triclinic C4N5Se3 [#2], under an applied pressure of 4.5 GPa by LDA => mean density of states in a window of roughly ±0.4 eV centred on E_F 0.153 states/eV per atom
hexagonal ordered Hf0.5Zr1.5PbAs [#187] by r2SCAN => mean density of states in a window of roughly ±0.4 eV centred on E_F 0.659 states/eV per atom, ΔE relative to the P3m1 configuration 0.003 meV/atom
orthorhombic V5Rh6Ni [#71], -1% [100] uniaxial strain by HSE06 => mean density of states in a window of roughly ±0.4 eV centred on E_F 0.552 states/eV per atom, E_strained − E_unstrained 0.864 meV/atom, uniaxial stress σ (positive in tension) -1.827 GPa
MgZr2Pt9 [P4/mmm], on the lattice of MgTi2Pt9 by PBEsol => mean density of states in a window of roughly ±0.4 eV centred on E_F 0.477 states/eV per atom
cubic Zr3As4 [#220], -2.4% uniaxial deformation along [001], cell otherwise fixed by r2SCAN => mean density of states in a window of roughly ±0.4 eV centred on E_F 0.211 states/eV per atom, E_strained − E_unstrained 8.115 meV/atom, uniaxial stress σ (positive in tension) -5.674 GPa
Ca4CoNi3Ga8 [Cm], on the lattice of Ba4CoNi3Ga8 by PBEsol => mean density of states in a window of roughly ±0.4 eV centred on E_F 0.609 states/eV per atom
monoclinic CrPt5 [#6], -1.2% [010] uniaxial strain by r2SCAN => mean density of states in a window of roughly ±0.4 eV centred on E_F 1.178 states/eV per atom, largest on-site spin moment 3.107 μB
triclinic ScICl [#1], P1 ordering by r²SCAN+D3(BJ) (remark: doubtful: the cells may differ in a second way, such as a distortion that only some of them made, so their differences needn't come from the stated change) => mean density of states in a window of roughly ±0.4 eV centred on E_F 0.635 states/eV per atom
monoclinic ZnCuAg3 [#8] by r2SCAN => mean density of states in a window of roughly ±0.4 eV centred on E_F 0.261 states/eV per atom
orthorhombic Cu2ZnPbS4 [#40] by LDA => mean density of states in a window of roughly ±0.4 eV centred on E_F 0.436 states/eV per atom
trigonal HfAlNbN3 [#156] by HSE12s => mean density of states in a window of roughly ±0.4 eV centred on E_F 0.153 states/eV per atom
monoclinic Zn2SnPbAs2Sb2 [#5] by HSE06 => mean density of states in a window of roughly ±0.4 eV centred on E_F 0.065 states/eV per atom
tetragonal RaO10 [#123] by r²SCAN-L => mean density of states in a window of roughly ±0.4 eV centred on E_F 0.968 states/eV per atom
cubic gallium antimonide [#205], (111)-plane biaxial strain: +0.8% by PBEsol => mean density of states in a window of roughly ±0.4 eV centred on E_F 0.207 states/eV per atom, E_strained − E_unstrained 0.947 meV/atom, average in-plane stress (tensile positive) 0.786 GPa
NbMoSe4 [P-3m1] by HSE06 => mean density of states in a window of roughly ±0.4 eV centred on E_F 0.308 states/eV per atom
InNbBr5 [Imma] by SCAN+rVV10 => mean density of states in a window of roughly ±0.4 eV centred on E_F 0.737 states/eV per atom